{"compound": "Ta-Cr-Al compound TaCrAl", "space_group": "Imma, #74", "method": "DFT (r2SCAN)", "remark": "With all its spins parallel, the crystal lies 161 meV per spin above this order in r2SCAN, which is far less than in the model. So its spins don't follow the model, and none of these values can be relied on", "antiferromagnetic-to-paramagnetic transition temperature [K]": 992, "T_ord (mean field) [K]": 1700, "Curie–Weiss temperature [K]": -1560, "magnon bandwidth [meV]": 500, "maximum magnon velocity v_max [km s⁻¹]": 160}
{"compound": "C12H14N2O4S", "space_group": "Pc, #7", "method": "r²SCAN+rVV10", "mean atomic volume [Å3/atom]": 9.4}
{"compound": "KLiMnBr6", "space_group": "P312", "method": "r²SCAN+U+rVV10", "mean atomic volume [Å3/atom]": 30.1}
{"compound": "Nb2MoFe", "space_group": "P4/mmm", "method": "DFT (r2SCAN)", "Nb 4d PDOS per atom integrated over occupied states": 4.2, "band center ε_4d − EF of occupied Nb states [eV]": -2.34, "Mo 4d PDOS per atom integrated over occupied states": 5.3, "band center ε_4d − EF of occupied Mo states [eV]": -2.22, "Fe 3d PDOS per atom integrated over occupied states": 6.7, "band center ε_3d − EF of occupied Fe states [eV]": -2.29}
{"compound": "hafnium tungsten silicide (HfWSi)", "space_group": "Pnma, #62", "method": "DFT (r2SCAN)", "plasma energy ħω_p [eV]": 3.26, "root mean square (RMS) electron velocity on the Fermi surface [×10⁵ m/s]": 4.25, "ρ·λ [×10⁻¹⁶ Ω m²]": 21.1, "minimum plasma frequency [eV]": 2.73, "largest principal value of ωp [eV]": 3.69, "ρλ product along the best axis [×10⁻¹⁶ Ω m²]": 16.7}
{"compound": "thallium silver mercury chloride (TlAgHgCl5)", "space_group": "C2/c, #15", "method": "r²SCAN+rVV10", "band center ε_5d − EF of occupied Hg states [eV]": -5.93, "Cl 3p PDOS per atom integrated over occupied states": 5.5, "band center ε_3p − EF of occupied Cl states [eV]": -2.30}
{"compound": "Sr-Y-Au-Ga compound SrYAu2Ga4", "space_group": "Amm2, #38", "method": "DFT (r2SCAN)", "imaginary part of the interband dielectric function at 0.5 eV": 43, "imaginary part of the interband dielectric function at 0.75 eV": 27, "imaginary part of the interband dielectric function at 1 eV": 43, "imaginary part of the interband dielectric function at 1.25 eV": 40, "imaginary part of the interband dielectric function at 1.5 eV": 29, "imaginary part of the interband dielectric function at 2 eV": 21}
{"compound": "Sr3Al2NbO9", "space_group": "P-3m1", "method": "DFT (r2SCAN)", "formation energy from the elements [eV atom⁻¹]": -3.15}